Within r2SCAN, YHfZr6Cu4 in I4mm is found to have a volume of 19.7 Å³/atom.